First-principles data

r2SCAN+rVV10 gives rhombohedral TlIrCl$_6$ (R-3m) a hole effective mass in the ab plane of 9.1 m_0 and a c-axis hole effective mass of 1.7 m_0.
r²SCAN predicts that tetragonal Zr$_4$AlAs (P4/mcc) has an average volume of zirconium atoms by Bader partitioning of 19.4 Å^3, an average volume of aluminum atoms by Bader partitioning of 22.2 Å^3 and an average volume of arsenic atoms by Bader partitioning of 22.2 Å^3.
r²SCAN gives orthorhombic Pd$_2$SnP (Pnma) a V$_{zz}$(Sn) of 15.6 ×10²¹ V/m², a Sn-site field-gradient asymmetry parameter of 0.83, a V$_{zz}$(P) of 1.84 ×10²¹ V/m² and a P-site field-gradient asymmetry parameter of 0.97.
r²SCAN predicts that La3Rh2Pt7 (R-3m) has a n(Pt 5d) per atom summed over filled states of 8.9 and a centre of gravity of the occupied Pt 5d states with respect to the Fermi energy of -3.63 eV.
r2SCAN+rVV10 predicts that monoclinic C$_5$H$_3$NO$_5$ (C2/c) has a V$_{zz}$(N) of -1.46 ×10²¹ V/m², a N-site field-gradient asymmetry parameter of 0.82, a N quadrupolar coupling magnitude of 0.724 MHz and a highest N NQR frequency of 0.691 MHz.
r²SCAN gives orthorhombic Sc$_2$CoNiGa (Imm2) a shortest Co–Ni distance of 2.35 angstrom, a shortest Co–Ga distance of 2.44 angstrom and a shortest Sc–Ni distance of 2.63 angstrom.
r2SCAN+rVV10 gives orthorhombic C$_2$H$_2$O$_4$Pb (lead formate) (P2$_1$2$_1$2$_1$) an average volume of lead atoms by Bader partitioning of 21.4 Å^3, an average volume of hydrogen atoms by Bader partitioning of 5.2 Å^3, an average volume of carbon atoms by Bader partitioning of 5.8 Å^3 and an average volume of oxygen atoms by Bader partitioning of 14.8 Å^3.
r²SCAN gives cubic La$_3$CoIn (Pm-3m) an unscreened Drude plasma frequency ħω_p of 4.14 eV, a lowest plasmon energy of 10.42 eV, a plasmonic figure of merit −ε′/ε″ at 633 nm of 0.02, a solar absorptance of an opaque sample of 42 %, a visible light transmittance of a 10 nm film of 26 % and a mean interband ε″ (800–2500 nm) of 34.
r2SCAN+rVV10 predicts that C24H22N2O22V2 (P-1) has a V$_{zz}$(N) of -5.85 ×10²¹ V/m², a N-site field-gradient asymmetry parameter of 0.20, a N quadrupolar coupling magnitude of 2.89 MHz, a highest N NQR frequency of 2.32 MHz, a V$_{zz}$(V) of -7.72 ×10²¹ V/m² and a V-site field-gradient asymmetry parameter of 0.14.
r²SCAN predicts that tetragonal RuRh$_2$Al$_3$ (P4/mmm) has a n(Ru 4d) per atom summed over filled states of 7.7, a centre of gravity of the occupied Ru 4d states with respect to the Fermi energy of -2.22 eV, a n(Rh 4d) per atom summed over filled states of 8.5, a centre of gravity of the occupied Rh 4d states with respect to the Fermi energy of -3.04 eV, a n(Al 3p) per atom summed over filled states of 2.0 and a centre of gravity of the occupied Al 3p states with respect to the Fermi energy of -4.16 eV.
r²SCAN predicts that triclinic In$_2$Ga$_3$Sn$_2$ (P-1) has a n(In 5s) per atom summed over filled states of 1.2, a centre of gravity of the occupied In 5s states with respect to the Fermi energy of -4.98 eV, a n(In 5p) per atom summed over filled states of 1.7, a centre of gravity of the occupied In 5p states with respect to the Fermi energy of -3.78 eV, a n(Ga 4s) per atom summed over filled states of 1.2 and a centre of gravity of the occupied Ga 4s states with respect to the Fermi energy of -6.23 eV.
r²SCAN gives tetragonal ZrZn$_2$In (P4/mmm) a mean interband ε″ (800–2500 nm) of 19.